According to ωB97X-D3(BJ), gaseous [(ZnBr2)2]⁺ (doublet, cation of: zinc dibromide dimer) has a lowest Zn Hirshfeld atomic charge of 0.47 e, a highest net charge on an individual zinc atom from Hirshfeld population analysis of 0.54 e, a lowest Br Hirshfeld atomic charge of -0.17 e, a highest net charge on an individual bromine atom from Hirshfeld population analysis of 0.12 e, a spin population (Hirshfeld) of each zinc atom of 0.01 and a lowest Hirshfeld spin population (Nα − Nβ) on one Br atom of 0.00.
According to ωB97X-D3(BJ), gaseous [(ZnCl2)2]⁻ (doublet, rearranged, anion of: zinc dichloride dimer) has a lowest Zn Hirshfeld atomic charge of 0.10 e, a highest net charge on an individual zinc atom from Hirshfeld population analysis of 0.35 e, a lowest Cl Hirshfeld atomic charge of -0.43 e, a highest net charge on an individual chlorine atom from Hirshfeld population analysis of -0.34 e, a lowest Hirshfeld spin population (Nα − Nβ) on one Zn atom of 0.01 and a maximum Hirshfeld Nα − Nβ on one Zn atom of 0.82.